DFT results

When Hg1 Pb1 Se6 Sn4 (P2/m) is calculated with MS-PBEl, the average DOS within approximately ±0.4 eV of the Fermi level is 0.247 states/eV per atom.
We ran PBEsol on Fe2 Pd3 (Cmcm) (up-up-down-down magnetic structure) and found that its average DOS within approximately ±0.4 eV of the Fermi level is 1.118 states/eV per atom, its maximum local spin moment is 2.931 μB and its relative energy ΔE (FM start = 0) is 105.4 meV per Fe atom.
We ran r²SCAN on HfTa2AlC4 (P1) (P1 order with 58% unlike pairs) and found that its average DOS within approximately ±0.4 eV of the Fermi level is 0.168 states/eV per atom and its energy relative to the ordered C2/m structure is 4.057 meV atom⁻¹.
We ran PBEsol on Cu9 Ge1 In2 (I4/mmm) (I4/mmm ordered phase, 56% dissimilar pairs) (remark: doubtful) and found that its average DOS within approximately ±0.4 eV of the Fermi level is 0.277 states/eV per atom and its energy relative to the ordered P4/mmm structure is 3.733 meV atom⁻¹.
We ran WC on Ge1 In4 S1 Te6 (P-3m1) and found that its average DOS within approximately ±0.4 eV of the Fermi level is 0.353 states/eV per atom.
When titanium(III) oxyfluoride (TiOF) (P4_12_12) is calculated with r²SCAN, the average DOS within approximately ±0.4 eV of the Fermi level is 0.510 states/eV per atom, the spin polarisation of the electronic states near the Fermi level is 98.52 % and the maximum local spin moment is 0.739 μB.
We ran PBEsol on Al5 Co1 Ni3 Pt1 (I4mm) (ε_biax = -3% in the (001) plane) and found that its average DOS within approximately ±0.4 eV of the Fermi level is 0.465 states/eV per atom, its E_strain is 9.896 meV atom⁻¹ and its average in-plane stress (σ_xx + σ_yy)/2 (tensile > 0) is -4.276 GPa.
We ran rev-vdW-DF2 on ordered Hf0.5Zr0.5Ta0.5Nb0.5Sn (Ama2) and found that its average DOS within approximately ±0.4 eV of the Fermi level is 0.596 states/eV per atom.
We ran LDA on WNbRe2Te8 (Imm2) (remark: doubtful: the average over energy may be far from the value at the Fermi level itself, and can even change the other way) and found that its average DOS within approximately ±0.4 eV of the Fermi level is 0.585 states/eV per atom.
When Ag12 Cu1 In3 (P4/mmm) is calculated with PBEsol, the average DOS within approximately ±0.4 eV of the Fermi level is 0.295 states/eV per atom.
When Cd1 Cu2 Sn1 Te4 (Aem2) is calculated with EV93, the average DOS within approximately ±0.4 eV of the Fermi level is 0.319 states/eV per atom.
When Fe1 Pd4 V1 (Cmmm) is calculated with r²SCAN (remark: doubtful), the average DOS within approximately ±0.4 eV of the Fermi level is 0.646 states/eV per atom and the maximum local spin moment is 3.200 μB.
When S2 Se1 Sn6 Te3 (Pmmm) (same cell size and shape as Pb6S2SeTe3) is calculated with PBEsol, the average DOS within approximately ±0.4 eV of the Fermi level is 0.128 states/eV per atom.
When ordered LaZn0.25Cd0.5Hg0.25Si (C2) (at a pressure of 1.5 GPa) is calculated with r²SCAN, the average DOS within approximately ±0.4 eV of the Fermi level is 0.545 states/eV per atom.
We ran r²SCAN on Nb1 Ta8 V5 (Pm) (under uniaxial strain of -1% in the [100] direction) and found that its average DOS within approximately ±0.4 eV of the Fermi level is 1.417 states/eV per atom, its E_strain is 0.580 meV atom⁻¹ and its uniaxial tensile stress (negative in compression) is -1.028 GPa.
We ran MVS on Ni2SiS4 (Fd-3m) and found that its average DOS within approximately ±0.4 eV of the Fermi level is 0.800 states/eV per atom.
We ran r²SCAN on Au1 Pd9 Sn2 (P-3m1) (same cell size and shape as Ni9AuSn2) and found that its average DOS within approximately ±0.4 eV of the Fermi level is 0.345 states/eV per atom.
When Ba2 Bi1 Nb2 O9 Sc1 (Cmmm) is calculated with r²SCAN, the average DOS within approximately ±0.4 eV of the Fermi level is 0.373 states/eV per atom.
When Mo11Cr (Cmmm) is calculated with r²SCAN, the average DOS within approximately ±0.4 eV of the Fermi level is 0.627 states/eV per atom.
When Ag2 Au9 Cu1 (Cmmm) (at a pressure of 16 GPa) is calculated with vdW-DF-C09, the average DOS within approximately ±0.4 eV of the Fermi level is 0.250 states/eV per atom.
When Al5 In1 P3 Sb3 (P3m1) (+1.6% biaxial strain parallel to (0001), zero out-of-plane strain) is calculated with rSCAN, the average DOS within approximately ±0.4 eV of the Fermi level is 0.032 states/eV per atom.
When Co1 Fe2 Mn3 (P2/m) (ε_biax = -0.5% in the (010) plane) is calculated with PBEsol, the average DOS within approximately ±0.4 eV of the Fermi level is 1.272 states/eV per atom, the maximum local spin moment is 1.155 μB, the E_strain is 0.987 meV atom⁻¹ and the average in-plane stress (σ_xx + σ_yy)/2 (tensile > 0) is -3.189 GPa.
When Sb1 Se4 Te1 (C2/c) (ε_biax = +1.5% in the (001) plane) is calculated with LDA, the average DOS within approximately ±0.4 eV of the Fermi level is 0.380 states/eV per atom.
When Fe1 Mn3 Ni12 (Im-3m) is calculated with PBEsol (remark: doubtful), the average DOS within approximately ±0.4 eV of the Fermi level is 0.980 states/eV per atom and the maximum local spin moment is 3.085 μB.